Simulation summary

Q: What does r2SCAN+rVV10 give for Sc3InS6 (C2/c)?
A: The heat of formation is -1.81 eV/atom.

Q: What does r2SCAN give for Ta7W5 (Cmmm)?
A: The heat of formation is -0.07 eV/atom.